Simulation summary

Q: What does r2SCAN+rVV10 give for a free-standing (001) film of 6 cation layers cut from θ (C2/m) Al2O3 (indexed on a 11.8 × 2.9 × 5.6 Å cell, at -2% biaxial strain, bare) (remark: not checked against measurements; the k-mesh can miss a band edge)?
A: The EA (bulk band edge, mean of both faces) is 4.55 eV.

Q: What does one-shot HSE06 on r2SCAN+rVV10 orbitals and geometries give for a free-standing (101) film of 7 cation layers cut from polar orthorhombic (Pca21) ZrO2 (polar axis c, bare) (remark: not checked against measurements; it may have no barrier to the lower form; only metastable; the k-mesh can miss a band edge)?
A: The electron affinity E<sub>vac</sub> − E<sub>C</sub> on the side with positive bound polarization charge is 1.31 eV.

Task: estimate the r2SCAN+rVV10 result for a free-standing (100) film of 8 cation layers cut from rock salt (Fm-3m) MgO (2×2 cell, with 4 HF taken up on each face per 35 Å² cell) (remark: not checked against measurements; sensitive to the arrangement of H; the k-mesh can miss a band edge).
Answer: EA (bulk band edge, mean of both faces) -0.27 eV

Task: estimate the r2SCAN+rVV10 result for the 6-cation-layer rutile (P42/mnm) SnO<sub>2</sub>(110) slab in vacuum (pristine surface, (2×1) cell) (remark: not checked against measurements; the k-mesh can miss a band edge).
Answer: EA (bulk band edge, mean of both faces) 6.50 eV

Q: What does r2SCAN+rVV10 give for a free-standing (110) film of 10 cation layers cut from zinc blende (F-43m) ZnO (indexed on a 4.5 × 4.5 × 4.5 Å cell, 2×2 cell, with 6 H2O taken up on each face per 58 Å² cell) (remark: not checked against measurements; sensitive to the arrangement of H; the k-mesh can miss a band edge)?
A: The EA (bulk band edge, mean of both faces) is 4.12 eV.